First-principles data

- aqueous cleavage of the Si-O bond of Si(OH)-O at a corner of the cage Si4O6, whose other corners bear H (a cluster model of SiO2) by HF2⁻, associative attack at 1 molar etchant, with 3 more water molecules included explicitly: PBE0-D3(BJ)/SMD//B3LYP-D4 (remark: this method missed its lab check) Gibbs energy barrier at 25 °C (largest rise from the reactants or any minimum reached first) 38.1 kJ/mol, log10 of the Eyring rate per bond in s⁻¹ (25 °C, 1 mol/L of etchant) 6.1
- YPt₂B (P6₂22, hexagonal), r²SCAN geometry: r2SCAN meta-GGA product ρλ of resistivity and mean free path (constant mean free path, along a) 81.4 ×10⁻¹⁶ Ω m², product ρλ of resistivity and mean free path (constant mean free path, along c) 44.5 ×10⁻¹⁶ Ω m², product ρλ of resistivity and mean free path (constant mean free path, from the conductivity's mean over directions) 63.8 ×10⁻¹⁶ Ω m²